Simulation summary

Calculations on the LaWB₄(131) surface in Cmmm, no. 65 with r²SCAN yield a work function Φ of 3.52 eV.
With r²SCAN, we obtain for the (0001) surface of HfNb4Mo in P-3m1 a work function Φ of 3.56 eV.